Computed values

1. hydroxylated α-cristobalite SiO2(101) with 4.9 single silanols per nm², reaction O-Si(SiCl3)Cl2* + H2O + H2O → O-Si(SiCl3)Cl(OH)* + HCl + H2O (co-reactant's ligand exchange; following O-H* + Si2Cl6 → O-Si(SiCl3)Cl2* + HCl; the grafted Si is bonded to one O of the surface; SiCl3 = trichlorosilyl), periodic surface cell, 1.63 nm²: transition-state theory on ωB97M-V//r²SCAN+rVV10 (remark: r2SCAN+rVV10 missed its lab check on barriers; the products lie above the transition state) log10 of the rate constant of crossing the barrier in s⁻¹ (from the adsorbed state, 100 °C) 2.9, log10 of the rate constant of crossing the barrier in s⁻¹ (from the adsorbed state, 200 °C) 4.6, log10 of the rate constant of crossing the barrier in s⁻¹ (from the adsorbed state, 300 °C) 5.7, log10 of the rate constant of crossing the barrier in s⁻¹ (from the adsorbed state, 400 °C) 6.5
2. NH2/H-terminated AlN(10-10), with one NH2 per surface Al and one H per surface N, reaction N-H* + AlEt3 → N-AlEt2* + C2H6 (first ligand exchange), periodic surface cell, 0.93 nm²: transition-state theory on HSE06-D3(BJ)//r²SCAN+rVV10 (remark: r2SCAN+rVV10 missed its lab check on barriers) log10 of the rate constant of crossing the barrier in s⁻¹ (from the adsorbed state, 100 °C) -1.9, log10 of the rate constant of crossing the barrier in s⁻¹ (from the adsorbed state, 200 °C) 1.0, log10 of the rate constant of crossing the barrier in s⁻¹ (from the adsorbed state, 300 °C) 2.9, log10 of the rate constant of crossing the barrier in s⁻¹ (from the adsorbed state, 400 °C) 4.3
3. H-covered Si(001)-2×1 with rebonded SB steps, reaction SiHCl3(g) + H* → SiHCl2* + HCl(g) (exchange with a surface group; the two bonds swap partners) at a surface Si atom that is rebonded to a step, periodic surface cell, 4.73 nm²: transition-state theory on rev-vdW-DF2//r²SCAN+rVV10 (remark: not checked against measurements) log10 of the rate constant of crossing the barrier in s⁻¹ (from the adsorbed state, 800 °C) 5.2
4. H-terminated Ge(001)-(2×1) except at the reaction site, reaction BH3(g) → BH2* + H* (dissociative adsorption) at the two atoms of one dimer (bare Ge and bare Ge), periodic surface cell, 2.56 nm²: transition-state theory on RPBE//r²SCAN+rVV10 (remark: r2SCAN+rVV10 missed its lab check on barriers) log10 of the rate constant of crossing the barrier in s⁻¹ (from the adsorbed state, 300 °C) 12.1
5. otherwise H-covered Si(001)-2×1, reaction Ge2H6(g) → GeH3* + GeH3* (dissociative adsorption) at the two atoms of one dimer (bare Ge and bare Ge), 2.36 nm² cell: transition-state theory on ωB97M-V//r²SCAN+rVV10 (remark: r2SCAN+rVV10 missed its lab check on barriers) log10 of the rate constant of crossing the barrier in s⁻¹ (from the adsorbed state, 800 °C) 9.2, log10 of the rate constant of crossing the barrier in s⁻¹ (from the adsorbed state, 1000 °C) 9.6
6. Ir(111) bearing 1.0 terrace Cl per nm², etch step *Ir + *Cl → IrCl(g) (the Ir is an adatom, and takes Cl from the terrace), 1.02 nm^2 surface supercell: transition-state theory on r²SCAN+rVV10 (remark: not checked against measurements; the products lie above the transition state; the saddle may be that of another motion) log10 of the rate constant of crossing the barrier in s⁻¹ (25 °C) 10.0, log10 of the rate constant of crossing the barrier in s⁻¹ (250 °C) 11.2, log10 of the rate constant of crossing the barrier in s⁻¹ (600 °C) 11.8
7. hydroxylated α-Al2O3 substrate, (0001) face, bridging OH site density 15.3 nm⁻², reaction O-H* + O-HfCl3* → (O)2HfCl2* + HCl (later ligand exchange; following O-H* + HfCl4 → O-HfCl3* + HCl; the grafted Hf is bonded to one O and two OH of the surface), periodic surface cell, 1.37 nm²: transition-state theory on ωB97M-V//r²SCAN+rVV10 (remark: r2SCAN+rVV10 missed its lab check on barriers; a lower path may exist; the products lie above the transition state) log10 of the rate constant of crossing the barrier in s⁻¹ (100 °C) -11.2, log10 of the rate constant of crossing the barrier in s⁻¹ (200 °C) -6.1, log10 of the rate constant of crossing the barrier in s⁻¹ (300 °C) -2.8, log10 of the rate constant of crossing the barrier in s⁻¹ (400 °C) -0.5
8. clean GaN(0001) with N adatoms, strained by +3.0% in its plane, reaction 2 N (adatoms) → N2(g) (desorption of a group V dimer) at two adatoms in neighbouring hollows (bare N and bare N), not counting the cost of moving one adatom there from the 2×2 pattern, 1.11 nm² cell: transition-state theory on rev-vdW-DF2//r²SCAN+rVV10 (remark: not checked against measurements; a spin crossing wasn't calculated; the surface rearranged as it relaxed) log10 of the rate constant of crossing the barrier in s⁻¹ (700 °C) 1.4, log10 of the rate constant of crossing the barrier in s⁻¹ (900 °C) 3.5, log10 of the rate constant of crossing the barrier in s⁻¹ (1100 °C) 5.0
9. hydroxylated HfO2 (monoclinic) (-111), 2.3 terminal + 2.3 bridging OH/nm^2, reaction O-H* + Hf(OtBu)4 → O-Hf(OtBu)3* + tBuOH (first ligand exchange), periodic surface cell, 1.31 nm²: transition-state theory on HSE06-D3(BJ)//r²SCAN+rVV10 (remark: r2SCAN+rVV10 missed its lab check on barriers; a higher saddle may lie on the way; crowded by its periodic images; the products lie above the transition state) log10 of the rate constant of crossing the barrier in s⁻¹ (from the adsorbed state, 100 °C) -0.7, log10 of the rate constant of crossing the barrier in s⁻¹ (from the adsorbed state, 200 °C) 2.2, log10 of the rate constant of crossing the barrier in s⁻¹ (from the adsorbed state, 300 °C) 4.1, log10 of the rate constant of crossing the barrier in s⁻¹ (from the adsorbed state, 400 °C) 5.4
10. NH2/NH-terminated β-Si3N4(0001) (6.0 NH2 nm⁻², 6.0 NH nm⁻²), reaction N-Hf(C5H5)(NMe2)2* + NH3 + NH3 → N-Hf(C5H5)(NH2)(NMe2)* + HNMe2 + NH3 (co-reactant's ligand exchange; following N-H* + HfCp(NMe2)3 → N-Hf(C5H5)(NMe2)2* + HNMe2; the grafted Hf is bonded to one NH of the surface), periodic surface cell, 1.50 nm²: transition-state theory on ωB97M-V//r²SCAN+rVV10 (remark: r2SCAN+rVV10 missed its lab check on barriers) log10 of the rate constant of crossing the barrier in s⁻¹ (from the adsorbed state, 100 °C) -1.8, log10 of the rate constant of crossing the barrier in s⁻¹ (from the adsorbed state, 200 °C) 0.8, log10 of the rate constant of crossing the barrier in s⁻¹ (from the adsorbed state, 300 °C) 2.5, log10 of the rate constant of crossing the barrier in s⁻¹ (from the adsorbed state, 400 °C) 3.6
11. otherwise H-covered Si(001)-2×1, with one P atom just under the site, reaction Cl* + H* → HCl(g) (recombinative desorption) at the two atoms of one dimer (Si-Cl and Si-H), 2.36 nm² cell: transition-state theory on HSE06-D3(BJ)//r²SCAN+rVV10 (remark: r2SCAN+rVV10 missed its lab check on barriers; its electronic state is in doubt) log10 of the rate constant of crossing the barrier in s⁻¹ (400 °C) -1.7, log10 of the rate constant of crossing the barrier in s⁻¹ (600 °C) 1.9, log10 of the rate constant of crossing the barrier in s⁻¹ (800 °C) 4.1, log10 of the rate constant of crossing the barrier in s⁻¹ (1000 °C) 5.7
12. otherwise H-capped (000-1) surface of the 4H polytype of SiC, reaction SiH3* + H* → SiH2* + H2(g) (elimination from an adsorbed fragment; the group's H leaves with the other site's H) at two neighbouring top atoms (C-SiH3 and C-H), slab area 0.98 nm² per cell: transition-state theory on r²SCAN+rVV10 (remark: not checked against measurements) log10 of the rate constant of crossing the barrier in s⁻¹ (1100 °C) -0.3, log10 of the rate constant of crossing the barrier in s⁻¹ (1350 °C) 1.8, log10 of the rate constant of crossing the barrier in s⁻¹ (1600 °C) 3.3